DFT results

TiSn2Se6 (R-3), neutral Ti-on-Sn antisite, 36-atom cell | PBE+D3(BJ) | density of electronic states g(E) within roughly 0.4 eV on either side of the Fermi level: 0.415 states/eV per atom
lacunar spinel GaNb<sub>4</sub>Se<sub>8</sub>, neutral niobium vacancy, periodic cell with 26 atoms | GGA-PBE | density of electronic states g(E) within roughly 0.4 eV on either side of the Fermi level: 0.518 states/eV per atom
Mo<sub>2</sub>GaC MAX phase, tungsten atom occupying a molybdenum lattice site, with 25% tungsten | MS2 | density of electronic states g(E) within roughly 0.4 eV on either side of the Fermi level: 0.575 states/eV per atom
NbWSe<sub>3</sub>Te (Pm, monoclinic), phosphorus atom occupying a selenium lattice site (site 4 of 6), with 16.7% phosphorus | vdW-DF-C09 | density of electronic states g(E) within roughly 0.4 eV on either side of the Fermi level: 0.419 states/eV per atom
RuNi (R-3m, rhombohedral), neutral nickel vacancy, periodic cell with 32 atoms | GGA-PBEsol | density of electronic states g(E) within roughly 0.4 eV on either side of the Fermi level: 1.394 states/eV per atom
TiTa2NbAl12 (Pmmm), Zr substituting for Ta, 1 in 4 | r²SCAN | density of electronic states g(E) within roughly 0.4 eV on either side of the Fermi level: 0.260 states/eV per atom
rock-salt YP (Fm-3m, cubic), zirconium atom occupying an yttrium lattice site, with 25% zirconium | SCAN | density of electronic states g(E) within roughly 0.4 eV on either side of the Fermi level: 0.193 states/eV per atom
Ta<sub>3</sub>Nb<sub>2</sub>VN<sub>6</sub> (P3, trigonal), neutral niobium vacancy (3-fold site), periodic cell with 36 atoms | r²SCAN | density of electronic states g(E) within roughly 0.4 eV on either side of the Fermi level: 0.240 states/eV per atom
PtGe<sub>2</sub> (Pnnm, orthorhombic), neutral platinum-on-germanium antisite, periodic cell with 24 atoms | r²SCAN | density of electronic states g(E) within roughly 0.4 eV on either side of the Fermi level: 0.394 states/eV per atom
Nb<sub>4</sub>C<sub>4</sub>N (Cm, monoclinic) | GGA-PBE | density of electronic states g(E) within roughly 0.4 eV on either side of the Fermi level: 0.323 states/eV per atom | enthalpy of mixing ΔH<sub>mix</sub> from the I4/m end members Nb<sub>4</sub>N<sub>5</sub> and Nb<sub>4</sub>C<sub>5</sub>: -9.635 meV atom⁻¹
TiNiSi (P-62m) | LDA | density of electronic states g(E) within roughly 0.4 eV on either side of the Fermi level: 0.625 states/eV per atom
ScAuSi (P-6m2, hexagonal), titanium atom occupying a scandium lattice site (site 1 of 2), with 25% titanium | TPSS | density of electronic states g(E) within roughly 0.4 eV on either side of the Fermi level: 0.341 states/eV per atom
SnSiGe2 (P-4m2) | GGA-PBEsol | density of electronic states g(E) within roughly 0.4 eV on either side of the Fermi level: 0.059 states/eV per atom | enthalpy of mixing ΔH<sub>mix</sub> from the F-43m end members SiGe and SnGe: 43.08 meV atom⁻¹
TiSeS (P-3m1, trigonal), neutral titanium vacancy (next to 6 Se), periodic cell with 24 atoms | GGA-PBEsol | density of electronic states g(E) within roughly 0.4 eV on either side of the Fermi level: 0.460 states/eV per atom
HgIn (R-3m), under +2.4% of biaxial strain in the (0001) plane | AM05 | density of electronic states g(E) within roughly 0.4 eV on either side of the Fermi level: 0.407 states/eV per atom
NbWSSe3 (P3m1), Bi substituting for Se (site 2 of 3), 16.7% Bi | PBE+D3(BJ) (remark: doubtful) | density of electronic states g(E) within roughly 0.4 eV on either side of the Fermi level: 0.509 states/eV per atom